DFT results

At the TPSS level, Au2In (space group Fd-3m) shows a D(E) averaged from about 0.2 eV below to about 0.2 eV above EF of 0.432 states/eV per atom.
According to r²SCAN, Ti2MoAlN2 (space group Imm2) has a D(E) averaged from about 0.2 eV below to about 0.2 eV above EF of 0.628 states/eV per atom.